adsorbate-free Si(001)-(2×1), reaction PH2C(CH3)3(g) → PHC(CH3)3* + H* (dissociative adsorption) at the two atoms of one dimer (bare Si and bare Si), 2.36 nm² cell; r2SCAN+rVV10; P-Si distance at the transition state (a bond that the reaction forms): 2.29 Å; H-Si distance at the transition state (a bond that the reaction forms): 1.96 Å; P-H distance at the transition state (a bond that the reaction breaks): 1.60 Å; lower bound on the transition state's imaginary frequency: 835 cm-1